Formula; Space group; Method; Refractive index for 589 nm light polarised normal to the c axis; n_c(589 nm)
Cm2H4Se; R-3m; r2SCAN shifted to the HSE06 gap; 3.25; 2.89